amorphous indium-gallium oxide (1:1 In:Ga), Ga atom (neighbours O at 1.83, 1.94, 2.04 and 2.10 Å; nearest metal Ga at 2.71 Å; 1.73 Å from the defect) with the most spin in its sphere at an O vacancy (charge +1; the missing O was bonded to 1 In and 2 Ga; nearest metals Ga at 1.7 Å, Ga at 1.7 Å, In at 2.6 Å, In at 3.6 Å and In at 3.9 Å)
functional: LAK on r²SCAN geometries
remark: a learned potential made the glass; this form is never the stable one in HSE06
integrated s spin density within the atom's PAW sphere: 0.072 electrons
n$_{p}$↑ − n$_{p}$↓ within the atomic PAW sphere: 0.085 electrons
l = 2 spin population in the atom's PAW augmentation sphere: 0.009 electrons

amorphous InGaZnO4 of low density (5.24 g/cm³), Zn atom (neighbours O at 1.92, 2.01 and 2.10 Å; H at 1.74 Å; nearest metal Zn at 2.91 Å; 1.74 Å from the defect) at an O vacancy holding one H (charge 0; as H on metal; the missing O was bonded to 2 In and 2 Zn; nearest metals In at 1.8 Å, In at 2.2 Å, Zn at 2.3 Å, Zn at 2.5 Å and Ga at 4.0 Å)
functional: LAK on r²SCAN geometries
remark: a learned potential made the glass; this form is never the stable one in HSE06
integrated s spin density within the atom's PAW sphere: 0.009 electrons
n$_{p}$↑ − n$_{p}$↓ within the atomic PAW sphere: 0.014 electrons
l = 2 spin population in the atom's PAW augmentation sphere: 0.006 electrons

amorphous Ga-Zn oxide (Ga:Zn = 1:5), O atom (neighbours Ga at 1.82 Å (which has 4 O), Ga at 1.89 Å (3 O), Zn at 2.22 Å (4 O), Zn at 2.35 Å (4 O); 3.77 Å from the defect) at an O vacancy holding one H (charge 0; as H on metal; the missing O was bonded to 2 Ga and 1 Zn; nearest metals Ga at 1.9 Å, Ga at 2.0 Å, Ga at 2.5 Å, Zn at 2.5 Å and Zn at 3.1 Å)
functional: LAK on r²SCAN geometries
remark: a learned potential made the glass; this form is never the stable one in HSE06
integrated s spin density within the atom's PAW sphere: 0.003 electrons
n$_{p}$↑ − n$_{p}$↓ within the atomic PAW sphere: 0.064 electrons

amorphous In-Zn oxide (In:Zn = 1:2), O atom (neighbours Zn at 1.92 Å (which has 4 O), Zn at 1.99 Å (4 O), Zn at 2.11 Å (4 O), In at 2.12 Å (4 O); 2.94 Å from the defect) at an O vacancy (charge +1; the missing O was bonded to 1 In and 3 Zn; nearest metals In at 2.2 Å, Zn at 2.4 Å, Zn at 2.5 Å, Zn at 2.6 Å and Zn at 3.3 Å)
functional: HSE06 on r²SCAN geometries
remark: a learned potential made the glass; the structure isn't a minimum in HSE06; it may ionize in a larger cell; this form is never the stable one in HSE06
integrated s spin density within the atom's PAW sphere: 0.008 electrons
n$_{p}$↑ − n$_{p}$↓ within the atomic PAW sphere: 0.075 electrons

amorphous indium-gallium oxide (1:5 In:Ga), O atom (neighbours Ga at 1.82 Å (which has 3 O), In at 2.14 Å (5 O), In at 2.20 Å (5 O), Ga at 2.34 Å (5 O); 3.16 Å from the defect) at an O vacancy (charge +1; the missing O was bonded to 1 In and 2 Ga; nearest metals Ga at 1.7 Å, In at 1.9 Å, Ga at 2.3 Å, Ga at 3.2 Å and Ga at 3.4 Å)
functional: LAK on r²SCAN geometries
remark: a learned potential made the glass; this form is never the stable one in HSE06
integrated s spin density within the atom's PAW sphere: 0.004 electrons
n$_{p}$↑ − n$_{p}$↓ within the atomic PAW sphere: 0.061 electrons

amorphous gallium-zinc oxide (5:1 Ga:Zn), Ga atom (neighbours O at 1.84, 1.86, 1.87 and 1.95 Å; nearest metal Ga at 2.96 Å; 3.73 Å from the defect) at an O vacancy (charge +1; the missing O was bonded to 3 Ga; nearest metals Ga at 1.7 Å, Ga at 1.8 Å, Ga at 2.3 Å, Ga at 3.4 Å and Ga at 3.4 Å)
functional: DFT-r2SCAN
remark: a learned potential made the glass; this form is never the stable one in HSE06
integrated s spin density within the atom's PAW sphere: 0.002 electrons
n$_{p}$↑ − n$_{p}$↓ within the atomic PAW sphere: 0.002 electrons
l = 2 spin population in the atom's PAW augmentation sphere: 0.001 electrons

amorphous Ga-Zn oxide (Ga:Zn = 1:1), H atom (neighbours Ga at 1.57 Å (which has 3 O); nearest O at 2.78 and 2.79 Å) at an O vacancy holding one H (charge 0; as H on metal; the missing O was bonded to 1 Ga and 3 Zn; nearest metals Ga at 1.9 Å, Zn at 2.4 Å, Zn at 2.6 Å, Ga at 2.8 Å and Zn at 2.9 Å)
functional: DFT-r2SCAN
remark: a learned potential made the glass; this form is never the stable one in HSE06
integrated s spin density within the atom's PAW sphere: 0.003 electrons

amorphous oxide with a metal composition of In:Ga:Zn = 1:1:2, O atom (neighbours Zn at 2.01 Å (which has 4 O), Zn at 2.07 Å (4 O), In at 2.10 Å (4 O), In at 2.11 Å (5 O); 3.06 Å from the defect) at an O vacancy (charge +1; the missing O was bonded to 1 In and 3 Zn; nearest metals Zn at 1.9 Å, In at 1.9 Å, Zn at 2.3 Å, Zn at 2.5 Å and Zn at 3.5 Å)
functional: LAK on r²SCAN geometries
remark: a learned potential made the glass; this form is never the stable one in HSE06
integrated s spin density within the atom's PAW sphere: 0.006 electrons
n$_{p}$↑ − n$_{p}$↓ within the atomic PAW sphere: 0.075 electrons

amorphous In-Zn oxide (In:Zn = 5:1), Zn atom (neighbours O at 1.98, 2.03, 2.03 and 2.09 Å; H at 1.85 Å; nearest metal Zn at 2.98 Å; 1.85 Å from the defect) at interstitial H (charge 0; as H on metal; nearest metals Zn at 1.9 Å, Zn at 2.8 Å, Zn at 3.0 Å, In at 3.0 Å and In at 3.1 Å)
functional: DFT-r2SCAN
remark: a learned potential made the glass; this form is never the stable one in HSE06
integrated s spin density within the atom's PAW sphere: -0.010 electrons
n$_{p}$↑ − n$_{p}$↓ within the atomic PAW sphere: 0.003 electrons
l = 2 spin population in the atom's PAW augmentation sphere: 0.043 electrons

amorphous indium-zinc oxide (1:5 In:Zn), O atom (neighbours Zn at 1.94 Å (which has 4 O), Zn at 1.95 Å (4 O), Zn at 2.01 Å (4 O), Zn at 2.03 Å (4 O); 2.41 Å from the defect) at interstitial H (charge 0; as H on metal; nearest metals Zn at 1.7 Å, Zn at 1.7 Å, Zn at 2.5 Å, Zn at 2.9 Å and Zn at 3.0 Å)
functional: HSE06 on r²SCAN geometries
remark: a learned potential made the glass; the structure isn't a minimum in HSE06; this form is never the stable one in HSE06
integrated s spin density within the atom's PAW sphere: 0.004 electrons
n$_{p}$↑ − n$_{p}$↓ within the atomic PAW sphere: 0.095 electrons

amorphous oxide with a metal composition of In:Ga:Zn = 1:2:1, O atom (neighbours In at 2.09 Å (which has 4 O), In at 2.11 Å (5 O), Zn at 2.16 Å (4 O), In at 2.25 Å (6 O); 3.73 Å from the defect) at an O vacancy holding one H (charge 0; as H on metal; the missing O was bonded to 1 In and 2 Zn; nearest metals Zn at 1.8 Å, Zn at 1.8 Å, In at 2.6 Å, Ga at 3.3 Å and Ga at 3.7 Å)
functional: DFT-r2SCAN
remark: a learned potential made the glass; this form is never the stable one in HSE06
integrated s spin density within the atom's PAW sphere: 0.007 electrons
n$_{p}$↑ − n$_{p}$↓ within the atomic PAW sphere: 0.063 electrons

amorphous Ga2O3, O atom (neighbours Ga at 1.83 Å (which has 3 O), Ga at 1.88 Å (5 O), Ga at 1.98 Å (5 O); 2.91 Å from the defect) at an O vacancy (charge +1; the missing O was bonded to 3 Ga; nearest metals Ga at 1.9 Å, Ga at 2.2 Å, Ga at 2.6 Å, Ga at 2.7 Å and Ga at 2.9 Å)
functional: DFT-r2SCAN
remark: a learned potential made the glass; this form is never the stable one in HSE06
integrated s spin density within the atom's PAW sphere: 0.004 electrons
n$_{p}$↑ − n$_{p}$↓ within the atomic PAW sphere: 0.063 electrons

amorphous oxide with a metal composition of In:Ga:Zn = 1:3:2, O atom (neighbours Ga at 1.90 Å (which has 5 O), Ga at 1.96 Å (5 O), Zn at 2.03 Å (4 O), Zn at 2.12 Å (5 O); 2.67 Å from the defect) at interstitial H (charge 0; as H on metal; nearest metals Zn at 1.6 Å, Ga at 2.5 Å, Zn at 2.8 Å, Ga at 3.0 Å and In at 3.2 Å)
functional: HSE06 on r²SCAN geometries
remark: a learned potential made the glass; the structure isn't a minimum in HSE06; this form is never the stable one in HSE06
integrated s spin density within the atom's PAW sphere: 0.004 electrons
n$_{p}$↑ − n$_{p}$↓ within the atomic PAW sphere: 0.081 electrons

amorphous indium-gallium oxide (1:2 In:Ga), O atom (neighbours Ga at 1.88 Å (which has 4 O), Ga at 2.08 Å (5 O), In at 2.22 Å (5 O), In at 2.35 Å (6 O); 2.41 Å from the defect) at an O vacancy (charge +1; the missing O was bonded to 1 In and 2 Ga; nearest metals Ga at 1.5 Å, Ga at 1.9 Å, In at 2.4 Å, Ga at 3.5 Å and Ga at 3.5 Å)
functional: HSE06 on r²SCAN geometries
remark: a learned potential made the glass; this form is never the stable one in HSE06
integrated s spin density within the atom's PAW sphere: 0.005 electrons
n$_{p}$↑ − n$_{p}$↓ within the atomic PAW sphere: 0.059 electrons

amorphous oxide with a metal composition of In:Ga:Zn = 3:2:1, O atom (neighbours Ga at 1.87 Å (which has 3 O), Ga at 1.87 Å (4 O), Zn at 1.93 Å (4 O); 3.17 Å from the defect) at an O vacancy (charge +1; the missing O was bonded to 1 In, 1 Ga and 1 Zn; nearest metals Ga at 1.9 Å, Zn at 2.5 Å, In at 2.6 Å, In at 3.1 Å and Ga at 3.4 Å)
functional: DFT-r2SCAN
remark: a learned potential made the glass; it may ionize in a larger cell; this form is never the stable one in HSE06
integrated s spin density within the atom's PAW sphere: 0.006 electrons
n$_{p}$↑ − n$_{p}$↓ within the atomic PAW sphere: 0.042 electrons

amorphous In-Ga-Zn oxide (In:Ga:Zn = 2:1:1), In atom (neighbours O at 2.04, 2.12, 2.18, 2.27 and 2.27 Å; nearest metal Ga at 3.03 Å; 2.42 Å from the defect) at an O vacancy (charge +1; the missing O was bonded to 2 In and 1 Ga; nearest metals Ga at 1.8 Å, In at 2.1 Å, In at 2.4 Å, In at 2.8 Å and Ga at 3.4 Å)
functional: LAK on r²SCAN geometries
remark: a learned potential made the glass; this form is never the stable one in HSE06
integrated s spin density within the atom's PAW sphere: 0.002 electrons
n$_{p}$↑ − n$_{p}$↓ within the atomic PAW sphere: 0.001 electrons
l = 2 spin population in the atom's PAW augmentation sphere: 0.001 electrons

amorphous gallium-zinc oxide (1:2 Ga:Zn), Zn atom (neighbours O at 1.91, 1.94, 1.96 and 2.00 Å; H at 1.98 Å; nearest metal Zn at 2.91 Å; 1.98 Å from the defect) at interstitial H (charge 0; as H on metal; nearest metals Zn at 1.8 Å, Zn at 1.8 Å, Zn at 2.0 Å, Zn at 2.6 Å and Ga at 2.8 Å)
functional: LAK on r²SCAN geometries
remark: a learned potential made the glass; the structure isn't a minimum in HSE06; this form is never the stable one in HSE06
integrated s spin density within the atom's PAW sphere: -0.007 electrons
n$_{p}$↑ − n$_{p}$↓ within the atomic PAW sphere: -0.006 electrons
l = 2 spin population in the atom's PAW augmentation sphere: 0.058 electrons

amorphous indium-zinc oxide (1:3 In:Zn), O atom (neighbours Zn at 1.92 Å (which has 4 O), Zn at 2.02 Å (4 O), Zn at 2.04 Å (4 O), In at 2.16 Å (5 O); 2.46 Å from the defect) at interstitial H (charge 0; as H on metal; nearest metals Zn at 1.8 Å, Zn at 1.8 Å, Zn at 2.4 Å, Zn at 3.0 Å and Zn at 3.1 Å)
functional: LAK on r²SCAN geometries
remark: a learned potential made the glass; the structure isn't a minimum in HSE06; this form is never the stable one in HSE06
integrated s spin density within the atom's PAW sphere: 0.003 electrons
n$_{p}$↑ − n$_{p}$↓ within the atomic PAW sphere: 0.091 electrons

amorphous oxide with a metal composition of In:Ga:Zn = 3:1:1, Zn atom (neighbours O at 2.03, 2.03, 2.04 and 2.09 Å; nearest metal Zn at 3.14 Å; 4.59 Å from the defect) at an O vacancy (charge +1; the missing O was bonded to 2 In and 1 Ga; nearest metals Ga at 1.8 Å, In at 2.0 Å, In at 2.9 Å, In at 3.3 Å and Zn at 3.3 Å)
functional: DFT-r2SCAN
remark: a learned potential made the glass; this form is never the stable one in HSE06
integrated s spin density within the atom's PAW sphere: 0.009 electrons
n$_{p}$↑ − n$_{p}$↓ within the atomic PAW sphere: 0.006 electrons
l = 2 spin population in the atom's PAW augmentation sphere: 0.002 electrons

amorphous indium-gallium oxide (2:1 In:Ga), Ga atom (neighbours O at 1.84, 1.86, 1.88 and 2.19 Å; H at 2.05 Å; nearest metal Ga at 2.88 Å; 1.93 Å from the defect) at an O vacancy holding one H (charge 0; as H on metal; the missing O was bonded to 2 In and 2 Ga; nearest metals Ga at 1.9 Å, Ga at 2.1 Å, In at 2.2 Å, In at 2.6 Å and Ga at 3.4 Å)
functional: LAK on r²SCAN geometries
remark: a learned potential made the glass; it may ionize in a larger cell; this form is never the stable one in HSE06
integrated s spin density within the atom's PAW sphere: 0.016 electrons
n$_{p}$↑ − n$_{p}$↓ within the atomic PAW sphere: 0.020 electrons
l = 2 spin population in the atom's PAW augmentation sphere: 0.010 electrons

amorphous oxide with a metal composition of In:Ga:Zn = 2:3:1, In atom (neighbours O at 2.06, 2.09, 2.10, 2.32 and 2.41 Å; nearest metal Ga at 3.03 Å; 2.15 Å from the defect) at an O vacancy (charge +1; the missing O was bonded to 3 In; nearest metals In at 2.0 Å, In at 2.1 Å, In at 2.5 Å, Zn at 3.4 Å and Ga at 3.5 Å)
functional: HSE06 on r²SCAN geometries
remark: a learned potential made the glass; this form is never the stable one in HSE06
integrated s spin density within the atom's PAW sphere: 0.034 electrons
n$_{p}$↑ − n$_{p}$↓ within the atomic PAW sphere: 0.024 electrons
l = 2 spin population in the atom's PAW augmentation sphere: 0.011 electrons

amorphous oxide with a metal composition of In:Ga:Zn = 2:1:3, In atom (neighbours O at 2.08, 2.10, 2.14, 2.19 and 2.20 Å; nearest metal In at 3.13 Å; 2.27 Å from the defect) at an O vacancy (charge +1; the missing O was bonded to 2 In and 1 Zn; nearest metals In at 2.1 Å, In at 2.3 Å, Zn at 2.3 Å, In at 3.0 Å and In at 3.2 Å)
functional: DFT-r2SCAN
remark: a learned potential made the glass; this form is never the stable one in HSE06
integrated s spin density within the atom's PAW sphere: 0.002 electrons
n$_{p}$↑ − n$_{p}$↓ within the atomic PAW sphere: 0.003 electrons
l = 2 spin population in the atom's PAW augmentation sphere: 0.004 electrons

amorphous indium-zinc oxide (2:1 In:Zn), In atom (neighbours O at 2.07, 2.09, 2.18 and 2.26 Å; H at 2.33 Å; nearest metal Zn at 2.84 Å; 1.97 Å from the defect) at an O vacancy holding one H (charge 0; as H on metal; the missing O was bonded to 2 In and 1 Zn; nearest metals In at 2.0 Å, In at 2.0 Å, Zn at 3.0 Å, Zn at 3.3 Å and In at 3.7 Å)
functional: LAK on r²SCAN geometries
remark: a learned potential made the glass; it may ionize in a larger cell; this form is never the stable one in HSE06
integrated s spin density within the atom's PAW sphere: 0.010 electrons
n$_{p}$↑ − n$_{p}$↓ within the atomic PAW sphere: 0.010 electrons
l = 2 spin population in the atom's PAW augmentation sphere: 0.005 electrons

amorphous gallium-zinc oxide (2:1 Ga:Zn), H atom (neighbours Zn at 1.71 Å (which has 4 O), Ga at 1.91 Å (5 O); nearest O at 2.35 and 2.36 Å) with the most spin in its sphere at interstitial H (charge 0; as H on metal; nearest metals Zn at 1.7 Å, Ga at 1.9 Å, Ga at 2.6 Å, Zn at 2.8 Å and Ga at 3.4 Å)
functional: HSE06 on r²SCAN geometries
remark: a learned potential made the glass; the structure isn't a minimum in HSE06; this form is never the stable one in HSE06
integrated s spin density within the atom's PAW sphere: 0.259 electrons

amorphous In-Ga-Zn oxide (In:Ga:Zn = 1:3:6), O atom (neighbours Ga at 1.82 Å (which has 4 O), Zn at 1.92 Å (2 O), In at 2.07 Å (5 O); 3.2 Å from the defect) at an O vacancy (charge +1; the missing O was bonded to 1 Ga and 3 Zn; nearest metals Zn at 1.7 Å, Zn at 1.7 Å, Zn at 2.5 Å, Ga at 2.8 Å and Zn at 3.1 Å)
functional: HSE06 on r²SCAN geometries
remark: a learned potential made the glass; this form is never the stable one in HSE06
integrated s spin density within the atom's PAW sphere: 0.006 electrons
n$_{p}$↑ − n$_{p}$↓ within the atomic PAW sphere: 0.036 electrons